Computed values

We ran SevenNet-l3i5 (machine-learned potential) on Sc2MnCuGa4 [Amm2] and found that its formation energy is -0.5 eV per atom.
We ran HSE06 hybrid DFT on Ca₄Bi₃SbO₁₄ [C2/m] and found that its calculated smallest direct gap is 2.105 eV.
When W₂Ru [P3̄m1] is calculated with r2SCAN+rVV10, the formation energy is 0.2 eV per atom.
We ran rMS-RPBEl on Ba₃As₂P [P6̄2m] and found that its mean electron effective mass is 0.28 electron masses.